Simulation summary

Ti7C6 in R-3 by DFT-r2SCAN -> D_calc 4.74 g/cm³, energy relative to competing phases -10 meV atom⁻¹, atomisation energy per atom 7.02 eV/atom, DOS at E_F 0.20 per eV per atom
Ta4CN3 in #194, (10-12)-oriented surface by DFT-r2SCAN -> surface energy 2.89 J m⁻²